First-principles data

Compound  Space group  System  Functional  Remark  Result  measured
YMoB4  Pbam  electrons  HSE06 + spin-orbit coupling  -  S at carrier concentration 1e+18 cm⁻³ and T = 600 K -292 uV/K; S at carrier concentration 1e+19 cm⁻³ and T = 600 K -466 uV/K; S at carrier concentration 1e+20 cm⁻³ and T = 600 K -284 uV/K; S at carrier concentration 1e+21 cm⁻³ and T = 600 K -116 uV/K  -
MgO₄PtZn  Imma  conduction electrons  r2SCAN + spin-orbit coupling  -  maximum S²σ/τ at 300 K 14 ×10¹⁰ W/(m K² s); maximum S²σ/τ at 600 K 40 ×10¹⁰ W/(m K² s); maximum S²σ/τ at 900 K 64 ×10¹⁰ W/(m K² s)  -
BaGe₆N₈  Imm2  -  DFT-r2SCAN  signs depend on the cell's orientation  electro-optic coefficient r23 -1.64 pm/V; electro-optic coefficient r13 -1.34 pm/V; electro-optic coefficient r33 1.07 pm/V; electro-optic coefficient r42 -0.94 pm/V; electro-optic coefficient r51 -0.09 pm/V  -
Ba₃Si₂Sr  Pmc2₁  -  r2SCAN + spin-orbit coupling  The undoped crystal's own electrons and holes change the coefficient by 10 μV/K or more up to 10¹⁹ per cm³ at 600 K and up to 10²⁰ at 900 K, and the second set's often at heavier doping and lower temperature too. Those values, of which some even have their sign reversed, hang on the gap, and on giving electrons and holes the same relaxation time. r2SCAN usually makes a gap too narrow. HSE06 gives these bands a gap of 0.60 eV  intrinsic conductivity normalised by the relaxation time τ at 300 K 0.00045 ×10¹⁸ per Ω m s; intrinsic conductivity normalised by the relaxation time τ at 600 K 0.072 ×10¹⁸ per Ω m s; intrinsic conductivity normalised by the relaxation time τ at 900 K 0.52 ×10¹⁸ per Ω m s  -
vanadium pentoxide  Pnma  -  r2SCAN and r2SCAN+rVV10  -  electronic contribution to the dielectric constant 4.86; ε0 − ε∞ 9.94; n 2.20; n_max − n_min 0.421; normal-incidence reflectance below the band gap 0.141; electronic polarizability 11.6 Å³ per formula unit  V2O5 (Pmmn): electronic permittivity = 4, refractive index = 2.42
CdHg₃S₄  I4̄2m  S 2p core electrons, reference: 2H-TaS2, in space group 194  DFT-r2SCAN  -  EB measured from E_VBM 160.85 eV; shift in binding energy 0.04 eV; core-level shift excluding final-state screening -0.04 eV; screening contribution to the core-level shift 0.08 eV  -
vacancy-ordered double perovskite rubidium hexachlorotellurate  -  -  r2SCAN and r2SCAN+rVV10  -  static k value 7.5  -
H₄MgSr  Cmc2₁  p-type conduction  HSE06 + spin-orbit coupling  -  S at carrier concentration 1e+18 cm⁻³ and T = 300 K 468 uV/K; S at carrier concentration 1e+19 cm⁻³ and T = 300 K 274 uV/K; S at carrier concentration 1e+20 cm⁻³ and T = 300 K 109 uV/K; S at carrier concentration 1e+21 cm⁻³ and T = 300 K 55 uV/K  -
SrGaAsO  P63mc  -  DFT-r2SCAN  -  rms atomic displacement of strontium per Cartesian direction at 0 K 0.042 Å; rms atomic displacement of gallium per Cartesian direction at 0 K 0.042 Å; rms atomic displacement of arsenic per Cartesian direction at 0 K 0.041 Å; rms atomic displacement of oxygen per Cartesian direction at 0 K 0.059 Å  -
strontium orthostannate  Cmce  conduction electrons  r2SCAN + spin-orbit coupling  -  S at carrier concentration 1e+18 cm⁻³ and T = 600 K -467 uV/K; S at carrier concentration 1e+19 cm⁻³ and T = 600 K -272 uV/K; S at carrier concentration 1e+20 cm⁻³ and T = 600 K -106 uV/K  -
Ba2CuSi2O7  P-421m  -  DFT-r2SCAN  -  magnetic moment per atom 0.00 μ_B/atom  -
Mg(ClO3)2·2H2O  P21/c  -  r2SCAN+rVV10  -  H–O nearest-neighbor distance 0.97 Å; Cl–O nearest-neighbor distance 1.49 Å; Mg–O nearest-neighbor distance 2.04 Å  -
half-Heusler ZrIrAs  F-43m  -  DFT-r2SCAN  -  static k value 22.3  -
potassium hexafluorohafnate  C2/c  p-type conduction  HSE06 + spin-orbit coupling  The holes are so heavy that they may hop rather than move in bands, which the calculation assumes  S at carrier concentration 1e+18 cm⁻³ and T = 300 K 797 uV/K; S at carrier concentration 1e+19 cm⁻³ and T = 300 K 598 uV/K; S at carrier concentration 1e+20 cm⁻³ and T = 300 K 400 uV/K; S at carrier concentration 1e+21 cm⁻³ and T = 300 K 200 uV/K  -
C₁₀H₁₆Ag₂I₄N₄  P1̄  conduction electrons  r2SCAN + spin-orbit coupling  -  S at carrier concentration 1e+18 cm⁻³ and T = 900 K -711 uV/K; S at carrier concentration 1e+19 cm⁻³ and T = 900 K -513 uV/K; S at carrier concentration 1e+20 cm⁻³ and T = 900 K -314 uV/K; S at carrier concentration 1e+21 cm⁻³ and T = 900 K -116 uV/K  -
BaNaO₇ScSi₂  P2₁/m  p-type conduction  HSE06 + spin-orbit coupling  -  S at carrier concentration 1e+18 cm⁻³ and T = 900 K 803 uV/K; S at carrier concentration 1e+19 cm⁻³ and T = 900 K 604 uV/K; S at carrier concentration 1e+20 cm⁻³ and T = 900 K 406 uV/K; S at carrier concentration 1e+21 cm⁻³ and T = 900 K 211 uV/K  -